Computed values

| compound | space group | system | theory | result |
|---|---|---|---|---|
| CsClF (110) surface | I4/mmm | 9.0 Å thick film | vdW-DF2 | valence band maximum below the vacuum level 6.1 eV |
| MgIrZn2 | I4/mmm | - | r2SCAN+rVV10+SOC | average DOS within approximately ±0.4 eV of the Fermi level 0.349 states/eV per atom |